With ωB97X-D3(BJ), we obtain for the transition state of the gas-phase protolysis RuOF4 + HBr → RuOBrF3 + HF (singlet path) a breaking Ru–F bond length of 1.97 angstrom, a MBO(Ru–F) for the breaking bond of 0.59, a breaking H–Br bond length of 1.51 angstrom, a MBO(H–Br) for the breaking bond of 0.74, a r(Ru–Br) for the bond being formed of 2.66 angstrom and a Ru–Br Mayer bond order (forming bond) of 0.61.